[OFR2] Ni2CuAl (I-4m2): DOS within ~0.4 eV of EF = 0.716 states/eV per atom
[hybrid DFT (HSE06)] tetragonal Nb4CoAs (P4/mcc), neutral arsenic on the niobium site, 24-atom cell, from the pure elements (remark: doubtful: it includes the strain energy of another functional's geometry): defect formation energy = 0.48 eV
[r²SCAN+rVV10] monoclinic Hf5Ta2C7 (C2/m): DOS within ~0.4 eV of EF = 0.207 states/eV per atom
[vdW-DF-cx] rhombohedral ScIr2Ga4 (R-3m), (0001) surface plane, 6.9 Å film: E_vac − EF = 4.23 eV
[LAK] orthorhombic ZrCo5NiSi6 (Cmm2) (remark: doubtful: it includes the strain energy of another functional's geometry): heat of formation = -0.27 eV/atom
[DFT (r2SCAN)] cubic IrO2 (Pa-3), fluorine-on-oxygen substitution, 6.25% F: cell length a = 4.918 Å, average distance from the dopant site to its 3 nearest neighbors = 2.088 Å, volume change per atom = 0.972 %
[DFT (r2SCAN)] CeFe2P2 (I4/mmm), (100) surface, 7.6 Å film: DOS within ~0.2 eV of EF = 1.111 states/eV per atom
[rev-vdW-DF2] Sb8Se5STe6 (Cm) (remark: doubtful: the gap is so narrow that the bands may be inverted): directional harmonic mean hole mass ⟨1/mh*⟩⁻¹ = 0.162 mₑ
[DFT (r2SCAN)] AuCu4Ag2In2 (C2/m): atomic volume = 15.6 Å³/atom
[DFT (LDA)] monoclinic ordered In0.25Al0.75Sb (Cm), (010) surface plane, 8.9 Å film: CBM depth below vacuum = 4.06 eV
[PET-OMat-S (machine-learned potential)] CaAg2Ga (R-3m): bulk elastic modulus = 38 GPa
[r²SCAN+SOC] hexagonal Pd2InSb (P-6m2), magnesium-on-indium substitution, 1 in 8 (remark: doubtful: it includes the strain energy of another functional's geometry): energy of substitution = 0.02 eV
[HSE12s] hexagonal Au5Al (P-62m), (10-10) surface plane, 12.9 Å film: DOS within ~0.2 eV of EF = 0.273 states/eV per atom
[DFT (r2SCAN)] tetragonal ordered Hf2Ge0.5Si0.5 (P4/mcc): cell length a = 6.580 Å, c = 5.229 Å, theoretical density = 11.95 g/cc, mean NN distance = 2.731 Å, separation of the closest pair of atoms = 2.614 Å
[HSEsol] Cu2Zn3 (Fdd2), (100) surface, 6.5 Å film (remark: doubtful: the cells may differ in a second way, such as a distortion that only some of them made, so their differences needn't come from the stated change): E_vac − EF = 4.78 eV
[hybrid DFT (HSE06)] tetragonal V8Mo (I4/mmm), (101) surface plane, 5.6 Å film: computed VBM–CBM gap = 0.00 eV
[rMS-RPBEl] monoclinic LaNi8P2 (C2/m), neutral nickel monovacancy (next to 9 Ni and 1 P), 33-atom cell, from the pure elements (remark: doubtful: it includes the strain energy of another functional's geometry): defect formation energy = 1.53 eV
[r²SCAN+rVV10] tetragonal MnPd6Bi (P4/mmm), neutral bismuth monovacancy, 32-atom cell: DOS within ~0.4 eV of EF = 0.714 states/eV per atom, spin polarisation near the Fermi level = -8.01 %, net μ_spin per cell = 20.59 Bohr magnetons, max. atomic spin moment ms = 4.333 Bohr magnetons
[hybrid DFT (HSE06)] tetragonal Sc4BBi2 (I4/mmm), (001) surface plane, 22.4 Å film: E_vac − EF = 2.80 eV
[hybrid DFT (HSE06)] tetragonal ScZr12Zn3 (P4/mmm): DOS within ~0.4 eV of EF = 0.825 states/eV per atom
[DFT-PBEsol] tetragonal Mg3Pd4Al (I4/mmm): DOS within ~0.4 eV of EF = 0.386 states/eV per atom
[vdW-DF-cx] trigonal Cd6STe5 (P3m1), silver-on-cadmium substitution (site 4 of 6), 1 in 18 (remark: doubtful: it includes the strain energy of another functional's geometry): energy of substitution = 1.20 eV
[HISS] Pb3SnSe4 (I4/mmm): computed VBM–CBM gap = 0.28 eV
[DFT (r2SCAN)] orthorhombic LiCaBi (Pnma), (100) surface plane, 11.5 Å film (remark: doubtful: the cell's symmetry or starting geometry may have kept it from a lower structure): surface formation energy = 0.87 J m-2
[hybrid DFT (HSE06)] Y5Te (P4/mmm), (110) surface, 5.4 Å film (remark: doubtful: it includes the strain energy of another functional's geometry): surface formation energy = 0.76 J m-2
[DFT-PBEsol] rhombohedral ordered Mg0.4Cd0.6S0.8Se0.2 (R3m), (11-20) surface plane, 4.1 Å film: computed minimum vertical band gap = 2.272 eV
[HSE03] β-MoSi2 (P6_222): median energy of optical transitions = 3.718 eV
[hybrid DFT (HSE06)] hexagonal Sc3Co2In4 (P-6), manganese-on-cobalt substitution (6-fold site), 1 in 6: DOS within ~0.4 eV of EF = 0.287 states/eV per atom, spin polarisation near the Fermi level = -6.02 %, net μ_spin per cell = 6.937 Bohr magnetons, max. atomic spin moment ms = 4.320 Bohr magnetons
[hybrid DFT (HSE06)] tetragonal Ag3CuAl2 (P4mm), (110) surface plane, 10.7 Å film: E_vac − EF = 4.42 eV
[hybrid DFT (HSE06)] monoclinic ScTa5Nb10C8 (Pm), close pair (remark: doubtful: it includes the strain energy of another functional's geometry): E_int of the pair (< 0 for attraction) = 0.203 eV
[DFT-PBEsol] Sr4Ag (Fdd2), (110) surface, 10.4 Å film: DOS within ~0.2 eV of EF = 0.896 states/eV per atom
[DFT-PBEsol] rhombohedral Nb8RuIr3Co12 (R-3m): DOS within ~0.4 eV of EF = 1.464 states/eV per atom